* Ag6InSn (space group Cmme), 2 + 2 superlattice: r2SCAN average distance between Sn and its 12 nearest neighbours 2.984 angstrom